1. an α-In2Se3-type monolayer of Al2Se3, uniform polarization reversal at fixed lattice: LDA (remark: not checked against measurements) barrier to ferroelectric switching 66.63 meV per 5-atom cell